Computed values

monoclinic GaInO$_{4}$Zn (P2/m), Hf$_{\mathrm{In}}$–O$_{\mathrm{i}}$, Ga and Zn ordered in rows, charge +2, spin 1/2, on the In site with 6 O at a mean 2.19 Å, about Cs symmetry, nucleus: In with 6 O at 2.09 to 2.27 Å, 2.98 Å from the atom with the most spin, mean of 2 alike | HSE06 (remark: the isotropic part lacks core polarization) | principal ¹¹⁵In hyperfine value (smallest in size): -28.8 MHz | principal ¹¹⁵In hyperfine value (middle in size): -48.3 MHz | principal ¹¹⁵In hyperfine value (largest in size): -50.4 MHz
cubic In$_{2}$O$_{3}$, Mg$_{\mathrm{In}}$–Vac$_{\mathrm{In}}$, charge -1, spin 1/2, on the In site with 6 O at a mean 2.18 Å and the In site with 6 O at a mean 2.19 Å, about C1 symmetry, nucleus: In with 6 O at 2.09 to 2.49 Å, 3.33 Å from the atom with the most spin | HSE06 (remark: the isotropic part lacks core polarization) | principal ¹¹⁵In hyperfine value (smallest in size): -29.5 MHz | principal ¹¹⁵In hyperfine value (middle in size): -32.2 MHz | principal ¹¹⁵In hyperfine value (largest in size): -33.2 MHz